Simulation summary

When BN adsorbed on Ru(0001) is calculated with RPBE//rev-vdW-DF2 (remark: the same calculation in rev-vdW-DF2 missed its lab check), the ΔE$_{form}$ with BH$_3$, NH$_3$ and H$_2$ gases as the energy reference is -0.52 eV.
When CH3CH2CH2CH adsorbed on Si-terminated hexagonal MoSi2(10-11) is calculated with RPBE//rev-vdW-DF2 (remark: the same calculation in rev-vdW-DF2 missed its lab check), the formation energy w.r.t. CH$_4$(g) + H$_2$(g) is 3.14 eV.